Calculated properties

At the r2SCAN level, an In atom (bonded to 5 O; 3.62 Å from the defect) at an O vacancy holding one H (charge +1; as H on metal; the missing O was bonded to 3 In and 1 Ga; nearest metals Ga at 1.9 Å, In at 2.1 Å, In at 2.3 Å, In at 2.7 Å and In at 3.6 Å) in amorphous oxide of In and Ga in the atomic ratio 1:2 (remark: such values missed their lab check, which had only other elements; a learned potential made the glass) shows a quadrupole coupling C_Q of ¹¹⁵In of 196 MHz and a field-gradient asymmetry η of 0.61. At the r2SCAN level, an In atom (bonded to 6 O; 3.66 Å from the defect) at an O vacancy (charge 0; the missing O was bonded to 1 In, 2 Ga and 1 Zn; nearest metals Ga at 1.8 Å, In at 1.8 Å, Zn at 2.5 Å, Ga at 2.5 Å and Ga at 3.5 Å) in a-In–Ga–Zn–O with cation ratio In:Ga:Zn = 3:2:1 (remark: such values missed their lab check, which had only other elements; a learned potential made the glass) shows a quadrupole coupling C_Q of ¹¹⁵In of -116 MHz and a field-gradient asymmetry η of 0.58. At the LAK on r2SCAN geometries level, an In atom (bonded to 6 O at 2.16 to 2.25 Å) in amorphous oxide of In and Ga in the atomic ratio 1:5 (undefected host, quenched structure no. 4) (remark: such values missed their lab check, which had only other elements; a learned potential made the glass) shows a quadrupole coupling C_Q of ¹¹⁵In of -117 MHz. According to LAK on r2SCAN geometries, an In atom (bonded to 5 O; 3.78 Å from the defect) at an O vacancy (charge +2; the missing O was bonded to 2 In and 2 Ga; nearest metals Ga at 2.0 Å, Ga at 2.1 Å, In at 2.4 Å, In at 2.5 Å and Ga at 3.2 Å) in amorphous oxide of In and Ga in the atomic ratio 1:1 (remark: such values missed their lab check, which had only other elements; a learned potential made the glass) has a quadrupole coupling C_Q of ¹¹⁵In of -207 MHz. According to LAK on r2SCAN geometries, an In atom (bonded to 5 O; 2.83 Å from the defect) at interstitial H (charge -1; as a hydroxyl; nearest metals Zn at 2.4 Å, Zn at 2.5 Å, Zn at 2.6 Å, Zn at 2.7 Å and In at 2.8 Å) in a-In–Ga–Zn–O with cation ratio In:Ga:Zn = 1:1:2 (remark: such values missed their lab check, which had only other elements; a learned potential made the glass; it may ionize in a larger cell; metals trap two of the electrons, and in HSE06 such forms are almost never as stable as charge +1) has a quadrupole coupling C_Q of ¹¹⁵In of -178 MHz. According to LAK on r2SCAN geometries, an In atom (bonded to 6 O at 2.12 to 2.34 Å) in amorphous In2O3 (a-In2O3) (undefected host, quenched structure no. 7) (remark: such values missed their lab check, which had only other elements; a learned potential made the glass) has a quadrupole coupling C_Q of ¹¹⁵In of 150 MHz. At the r2SCAN level, an In atom (bonded to 5 O; 3.87 Å from the defect) at an O vacancy with one H 2.2 Å away (charge -1; as H on metal; the missing O was bonded to 2 In and 1 Ga; the metals nearest to the vacant site are In at 1.4 Å, In at 1.9 Å, Ga at 2.9 Å, Zn at 3.0 Å and Ga at 3.1 Å) in InGaZnO4 (amorphous, low density, 5.53 g/cm³) (remark: such values missed their lab check, which had only other elements; a learned potential made the glass; it may ionize in a larger cell; metals trap two of the electrons, and in HSE06 such forms are almost never as stable as charge +1) shows a quadrupole coupling C_Q of ¹¹⁵In of -249 MHz and a field-gradient asymmetry η of 0.51. At the HSE06 on r2SCAN geometries level, an In atom (bonded to 5 O; 3.51 Å from the defect) at an O vacancy holding one H (charge +1; as H on metal; the missing O was bonded to 3 In and 1 Ga; nearest metals Ga at 1.8 Å, In at 2.2 Å, In at 2.3 Å, In at 2.8 Å and Ga at 3.4 Å) in amorphous oxide of In and Ga in the atomic ratio 3:1 (remark: such values missed their lab check, which had only other elements; a learned potential made the glass) shows a quadrupole coupling C_Q of ¹¹⁵In of 180 MHz.